Simulation summary

r2SCAN predicts that the 15 O atoms (those within 4 Å of the defect) at an O vacancy holding two H (charge 0; as two H on metals; the missing O was bonded to 2 In and 2 Ga; nearest metals Ga at 1.6 Å, Ga at 1.9 Å, In at 2.9 Å, In at 3.4 Å and In at 3.5 Å) in amorphous 3:2:1 indium-gallium-zinc oxide (remark: not checked against measurements; a learned potential made the glass; includes a lasting rearrangement of the glass) has a site-averaged initial-state O 1s CLBE shift relative to the same sites without the defect of 0.36 eV.

r2SCAN gives the 11 non-hydroxyl O atoms (those within 4 Å of the defect) at interstitial H (charge -1; as a hydroxyl; nearest metals Zn at 2.3 Å, Zn at 2.4 Å, Ga at 2.6 Å, Zn at 2.8 Å and Ga at 3.1 Å) in amorphous In-Ga-Zn oxide (In:Ga:Zn = 1:2:1) (remark: not checked against measurements; a learned potential made the glass; metals trap two of the electrons, and in HSE06 such forms are almost never as stable as charge +1; without the cell's charged background, about 0.2 eV higher per unit of positive charge) a site-averaged initial-state O 1s CLBE shift relative to the same sites without the defect of -0.12 eV.